the gas-phase reaction CH2CHNCH2 → CH2CNCH2 + H was studied in PBE0-D3(BJ) (remark: not checked against measurements), where its enthalpy of reaction at 298 K equals 376.9 kJ mol⁻¹ and its ΔS_rxn (298 K, 1 bar) equals 125 J/(mol K). A Ga atom (bonded to 4 O; 3.76 Å from the defect) at interstitial H (charge -1; as H on metal; nearest metals Ga at 1.7 Å, Ga at 2.0 Å, Ga at 2.5 Å, Zn at 2.9 Å and Ga at 3.1 Å) in amorphous Ga-Zn oxide (Ga:Zn = 5:1) was studied in HSE06 on r²SCAN geometries (remark: such values missed their lab check; a learned potential made the glass; usually not the lowest form at this charge), where its ⁷¹Ga QCC (C_Q) equals -15.1 MHz.